Simulation summary

| compound | space group | method | remark | formation energy per atom [eV per atom] |
|---|---|---|---|---|
| Ti2Ba2PN3 | #74 | HSE06 | doubtful: it includes the strain energy of another functional's geometry | -1.27 |